1. surface-hydroxylated bixbyite-structured In₂O₃(111) bearing 3.4 bridge-bonded OH per nm², Sn atom (in C4H13N2OSn; bonded to O and 2 N, and to 2 O of the surface) of the adsorbed product of the step O-Sn(NMe2)3* + H2O → O-Sn(NMe2)2(OH)* + HNMe2 (earlier: Sn(NMe2)4 binds at O-H and loses NMe2 as HNMe2), θ = 0.56 nm⁻²: r2SCAN+rVV10 (remark: the product may have lower forms) Sn-O bond distance 2.02 angstrom, distance from Sn to its nearest bonded N neighbour 2.12 angstrom, largest bond length d(Sn–N) 2.14 angstrom, shortest adsorbate–surface Sn–O distance 1.96 angstrom, longest Sn–O bond length to the surface 2.18 angstrom, height along the surface normal, measured from the adsorbate-free slab's topmost heavy atom 1.4 angstrom